Within r²SCAN, Mo4NiGaS8 (F-43m) is found to have an electronic DOS in a window of about ±0.4 eV centered on the Fermi energy of 0.455 states/eV per atom, a Voigt–Reuss–Hill shear modulus of 42.58 GPa, an isotropic Young's modulus in the Voigt–Reuss–Hill (VRH) scheme of 115.4 GPa, a C11 of 177.1 GPa, a C12 of 110.1 GPa and a C44 of 49.97 GPa.
Within MACE-MPA-0 (machine-learned potential), LiO (P63/mmc) (started as wurtzite) is found to have a formation energy of -1.11 eV atom⁻¹. In experiments on Li2O2 (hexagonal, P63/mmc), the formation enthalpy is -632.62 kJ/mol (298 K).
ordered Sn0.25Si0.75O2 (C2) ((001) biaxial strain, ε = +3%) was studied in rigid-ion Morse (force field), where its average volume per atom equals 15.9 Å³/atom.
Within PET-OMat-S (machine-learned potential), FeCoPt5 (R3m) (remark: without LO-TO splitting) is found to have an ω_max(Γ) of 266 1/cm.